When ThSbSe in P4/nmm is calculated with r2SCAN+rVV10, the shear modulus μ is 41 GPa and the elastic modulus is 107 GPa. When Ni12CuGe3 in P4/mmm is calculated with r2SCAN, the shear modulus μ is 91 GPa and the elastic modulus is 238 GPa. When Na2Ti3O7 in P21/m is calculated with r2SCAN+rVV10, the shear modulus μ is 47 GPa and the elastic modulus is 124 GPa. When BiAlTeO6 in P312 is calculated with PBEsol, the shear modulus μ is 73 GPa and the elastic modulus is 188 GPa. When Cd2Pb2Sb3 in C2/m is calculated with r2SCAN+rVV10, the shear modulus μ is 20 GPa and the elastic modulus is 52 GPa. When Bi2Os2O7 in Fd-3m is calculated with r2SCAN, the shear modulus μ is 83 GPa and the elastic modulus is 219 GPa. When SnIrO4 in P21/c is calculated with r2SCAN, the shear modulus μ is 99 GPa and the elastic modulus is 261 GPa. We ran r2SCAN+rVV10 on Hf4ZnIn10Al in P4mm and found that its shear modulus μ is 57 GPa and its elastic modulus is 141 GPa. We ran r2SCAN on Zr3N in P6322 and found that its shear modulus μ is 66 GPa and its elastic modulus is 171 GPa. When TbZrSb in I4/mmm is calculated with PBEsol, the shear modulus μ is 44 GPa and the elastic modulus is 113 GPa. We ran r2SCAN on ScMg2Cu in Cmcm and found that its shear modulus μ is 29 GPa and its elastic modulus is 74 GPa. We ran r2SCAN+rVV10 on Ba2LaInSe5 in Cmc21 and found that its shear modulus μ is 21 GPa and its elastic modulus is 52 GPa.